r2SCAN+rVV10 predicts that the etch step (*Si)3SiCl + HF(g) → (*Si)2SiClF + *SiH (HF breaking the Si-Si back bond) on Si(111) covered by 1 ML Cl (one per top Si atom) (1.15 nm² cell) (remark: this method missed its lab check on barriers; a higher saddle may lie on the way; other bonds change too) has an activation barrier (from the adsorbed state) of 2.25 eV, a transition-state energy (relative to the separated reactants) of 2.08 eV and a reverse barrier of 1.93 eV.
rev-vdW-DF2//r2SCAN+rVV10 gives the reaction F* + aniline → NHPh* + HF on amorphous SiO2 bearing 4.1 fluorine atoms per square nanometer (1.45 nm² cell) (remark: r2SCAN+rVV10 missed its lab check on barriers; one patch of a glass that a learned potential made; the slab has a lower form) an activation barrier (from the adsorbed state) of 1.35 eV and a transition-state energy (relative to the separated reactants) of 0.76 eV.